formula; symmetry; theory; remark; ω_max(Γ) [cm-1]
NaSr2NSe; #123; DFT-PBEsol; "doubtful: two programs disagree under PBEsol; without LO-TO splitting"; 450
ordered Sn0.5Ge0.5SSe; #5; PET-OMAD-S (machine-learned potential); "doubtful: it relaxed to a cell whose proportions differ from the given one's by over 8%; without LO-TO splitting"; 346